crystal	symmetry	functional	remark	magnetic moment per atom [μ_B/atom]
SmSI-type ClHfN	-	rev-vdW-DF2	-	0.00
orthorhombic In2LaPd	Cmcm	r2SCAN	-	0.00
tetragonal LaSSb	I4/mmm	r²SCAN+rVV10	-	0.00
tetragonal Br3ClK2Sr	P-4	r2SCAN	-	0.00
orthorhombic Ba2Ge3Li2	Cmcm	PBE	-	0.00
zincblende GaP	F-43m	r²SCAN+rVV10	-	0.00
orthorhombic BaNiO2	Cmcm	r2SCAN	-	0.00
orthorhombic Ag2CdS4Sn	Pmn21	r2SCAN	-	0.00
orthorhombic Ba2LaO5Sc	Ima2	r2SCAN	-	0.00
cubic CaIrTh	F-43m	r²SCAN+rVV10	-	0.00
cubic As7Tc3	Im-3m	r2SCAN	-	0.00
monoclinic ClFTeTh	P21/m	r²SCAN+D4	-	0.00
cubic InPaPt2	Fm-3m	r2SCAN	-	0.00
TlCu4Se3	P4/mmm	r2SCAN	-	0.00
trigonal Al3Co2Ni	P-3m1	r2SCAN	-	0.26
LaIrGe3	I4mm	r2SCAN	-	0.00
Nd4HfTi3O14	R-3m	r2SCAN	4f moments left out	0.00
Cd4SiS6	Cc	r²SCAN+rVV10	-	0.00
hexagonal AlCOSc	P63mc	r2SCAN	-	0.00
orthorhombic AcGaSi	Pmma	r2SCAN	-	0.00
HfAs	P-6m2	r²SCAN+rVV10	-	0.38
monoclinic AtOY	C2/m	HSE06+D3	-	0.00
MoRe2AlSi	I4mm	r2SCAN	-	0.00
hexagonal MoNiP	P-62m	r2SCAN	-	0.00